VNbS4, two-dimensional structure by WC => magnetic moment per atom 0.24 μB per atom
FePtNi2 (P4mm) by WC => magnetic moment per atom 1.10 μB per atom
copper dioxide (CuO2) (Fd-3m), +2% biaxial strain parallel to (001) by PBE => magnetic moment per atom 0.33 μB per atom
elemental iron (Fe) (I4/mmm), -1.5% biaxial strain parallel to (001) by r2SCAN => magnetic moment per atom 0.00 μB per atom; vs experimental value: Fe (bct, I4/mmm): saturation moment per atom = 2.2 μB (40 K, 0.8 nm film on MgO(001), Au capped, polarised neutron reflection)